DFT results

UBC (uranium boron carbide) [Cmcm, orthorhombic]
functional: DFT (r2SCAN)
V_zz(B): -0.56 ×10²¹ V/m²
EFG asymmetry parameter η at the B site: 0.07
magnitude of the B quadrupole coupling constant: 0.545 MHz
max. NQR freq. (B): 0.273 MHz
V_zz(C): -0.52 ×10²¹ V/m²
EFG asymmetry parameter η at the C site: 0.16

Sc2CuAu2ZnAl2 [P-4m2, tetragonal]
functional: DFT (r2SCAN)
V_zz(Sc): -0.46 ×10²¹ V/m²
EFG asymmetry parameter η at the Sc site: 0.89
magnitude of the Sc quadrupole coupling constant: 2.47 MHz
max. NQR freq. (Sc): 0.485 MHz
V_zz(Cu): -0.20 ×10²¹ V/m²
EFG asymmetry parameter η at the Cu site: 0.00

GeBr2 [Cmce]
functional: r2SCAN+rVV10
V_zz(Ge): 0.63 ×10²¹ V/m²
EFG asymmetry parameter η at the Ge site: 0.08
magnitude of the Ge quadrupole coupling constant: 3.01 MHz
max. NQR freq. (Ge): 0.501 MHz
V_zz(Br): 0.64 ×10²¹ V/m²
EFG asymmetry parameter η at the Br site: 0.88

Fe3InGe2 [P6/mmm]
functional: DFT (r2SCAN)
V_zz(Fe): -1.99 ×10²¹ V/m²
EFG asymmetry parameter η at the Fe site: 0.16
V_zz(In): 38.2 ×10²¹ V/m²
EFG asymmetry parameter η at the In site: 0.00
magnitude of the In quadrupole coupling constant: 712 MHz
max. NQR freq. (In): 119 MHz

RbCl5 [Cm, monoclinic]
functional: r2SCAN+rVV10
V_zz(Rb): 1.37 ×10²¹ V/m²
EFG asymmetry parameter η at the Rb site: 0.02
magnitude of the Rb quadrupole coupling constant: 4.42 MHz
max. NQR freq. (Rb): 2.21 MHz

MnFeCrO4 [P4122, tetragonal]
functional: r2SCAN+U
V_zz(Cr): -0.93 ×10²¹ V/m²
EFG asymmetry parameter η at the Cr site: 0.36
magnitude of the Cr quadrupole coupling constant: 3.36 MHz
max. NQR freq. (Cr): 1.71 MHz

CsAuPSe2S [C2/m]
functional: r2SCAN+rVV10
V_zz(Se): 41.5 ×10²¹ V/m²
EFG asymmetry parameter η at the Se site: 0.98
V_zz(S): 19.1 ×10²¹ V/m²
EFG asymmetry parameter η at the S site: 0.12
magnitude of the S quadrupole coupling constant: 32.0 MHz
max. NQR freq. (S): 16.1 MHz

Ba2Sc2Bi2As [I4/mmm, tetragonal]
functional: r2SCAN+rVV10
V_zz(Ba): -8.34 ×10²¹ V/m²
EFG asymmetry parameter η at the Ba site: 0.00
magnitude of the Ba quadrupole coupling constant: 47.6 MHz
max. NQR freq. (Ba): 23.8 MHz
V_zz(Sc): -8.26 ×10²¹ V/m²
EFG asymmetry parameter η at the Sc site: 0.25

Cu3SiSe4 [I-42m, tetragonal]
functional: DFT (r2SCAN)
V_zz(Si): 0.00 ×10²¹ V/m²
V_zz(Se): 23.5 ×10²¹ V/m²
EFG asymmetry parameter η at the Se site: 0.02

SrPt2SnSb [P21/m, monoclinic]
functional: DFT (r2SCAN)
V_zz(Sr): 2.31 ×10²¹ V/m²
EFG asymmetry parameter η at the Sr site: 0.75
magnitude of the Sr quadrupole coupling constant: 17.0 MHz
max. NQR freq. (Sr): 2.71 MHz
V_zz(Sn): -10.6 ×10²¹ V/m²
EFG asymmetry parameter η at the Sn site: 0.19

CaYNi2Si4 [Amm2, orthorhombic]
functional: DFT (r2SCAN)
V_zz(Ca): 1.43 ×10²¹ V/m²
EFG asymmetry parameter η at the Ca site: 0.32
magnitude of the Ca quadrupole coupling constant: 1.41 MHz
max. NQR freq. (Ca): 0.300 MHz
V_zz(Y): 4.33 ×10²¹ V/m²
EFG asymmetry parameter η at the Y site: 0.45

CrPTe [P213, cubic]
functional: DFT (r2SCAN)
V_zz(Cr): 0.074 ×10²¹ V/m²
EFG asymmetry parameter η at the Cr site: 0.00
magnitude of the Cr quadrupole coupling constant: 0.268 MHz
max. NQR freq. (Cr): 0.134 MHz
V_zz(P): 11.3 ×10²¹ V/m²
EFG asymmetry parameter η at the P site: 0.00

Ti2VGa [P4/mmm, tetragonal]
functional: DFT (r2SCAN)
V_zz(Ti): -0.61 ×10²¹ V/m²
EFG asymmetry parameter η at the Ti site: 0.00
magnitude of the Ti quadrupole coupling constant: 3.65 MHz
max. NQR freq. (Ti): 0.783 MHz
V_zz(V): 3.25 ×10²¹ V/m²
EFG asymmetry parameter η at the V site: 0.00

Rh2Zn6Ga [C2/m, monoclinic]
functional: DFT (r2SCAN)
V_zz(Rh): 3.79 ×10²¹ V/m²
EFG asymmetry parameter η at the Rh site: 0.97
V_zz(Ga): 11.1 ×10²¹ V/m²
EFG asymmetry parameter η at the Ga site: 0.46
magnitude of the Ga quadrupole coupling constant: 45.9 MHz
max. NQR freq. (Ga): 23.7 MHz

RuAuAl2 [P4/mmm, tetragonal]
functional: DFT (r2SCAN)
V_zz(Ru): 2.56 ×10²¹ V/m²
EFG asymmetry parameter η at the Ru site: 0.00
magnitude of the Ru quadrupole coupling constant: 28.5 MHz
max. NQR freq. (Ru): 8.55 MHz
V_zz(Al): 0.31 ×10²¹ V/m²
EFG asymmetry parameter η at the Al site: 0.00

Ag2TiTe3O12 [C2/m]
functional: DFT (r2SCAN)
V_zz(Ag): 14.7 ×10²¹ V/m²
EFG asymmetry parameter η at the Ag site: 0.13
V_zz(Ti): -2.02 ×10²¹ V/m²
EFG asymmetry parameter η at the Ti site: 0.93
magnitude of the Ti quadrupole coupling constant: 12.0 MHz
max. NQR freq. (Ti): 2.34 MHz